With r2SCAN+D3(BJ), we obtain for HfZr2Se6 (P-31c) (biaxially strained by +2% in the (0001) plane, cell otherwise fixed) a me* of 0.61 m_0.
Calculations on parawollastonite-type cadmium metasilicate (uniaxial strain ∥ [010]: +1%) with DFT (PBEsol) yield a me* of 0.37 m_0.
With DFT (r2SCAN), we obtain for Lu3NbO7 (Cmcm) (remark: doubtful) a me* of 2.20 m_0.
Calculations on β-acetonitrile (C2H3N) (Cmc21) (at 3 GPa) with HSE12 yield a me* of 0.95 m_0.
With DFT (r2SCAN), we obtain for TlRbLi2TeSe (Pm) (biaxially strained by +3% in the (001) plane, cell otherwise fixed) a me* of 0.54 m_0.
With DFT (PBEsol), we obtain for wolframite indium tantalate (P2/c) a me* of 1.02 m_0.
Calculations on Li2Bi2O2SSe (P4mm) with DFT (LDA) yield a me* of 0.24 m_0.
Calculations on Ag6AsPO8 (R3) (biaxially strained by -4.5% in the (10-10) plane, cell otherwise fixed) with DFT (r2SCAN) yield a me* of 0.51 m_0.
Calculations on Al2Se5 (C2/m) (pressurized to 1.5 GPa) with rev-vdW-DF2 yield a me* of 0.23 m_0.
Calculations on HfZr2SSe5 (P3m1) with DFT (LDA) yield a me* of 0.47 m_0.
With DFT (r2SCAN), we obtain for Al6Si5 (R-3c) (uniaxial strain ∥ [0001]: -1%) a me* of 0.36 m_0.
With DFT (r2SCAN), we obtain for Rb3KCu2Sb2 (Pm) (uniaxial [100] strain of -3.6%, laterally clamped) (remark: doubtful: the cells may differ in a second way, such as a distortion that only some of them made, so their differences needn't come from the stated change) a me* of 0.47 m_0.
With WC, we obtain for Tl3SbBr6 (Fm-3m) a me* of 0.09 m_0.
Calculations on β-CuCNS (R3m) (+0.8% uniaxial strain along [11-20]) with GLLB-SC (remark: doubtful) yield a me* of 0.53 m_0.
Calculations on Mo2VReS8 (Imm2) (+2.4% biaxial strain in the (010) plane, other dimensions held) with optB88-vdW (remark: doubtful: the gap is so narrow that the bands may be inverted) yield a me* of 0.77 m_0.
Calculations on Li2CdSiS2Se2 (Cc) with vdW-DF-C09 yield a me* of 0.22 m_0.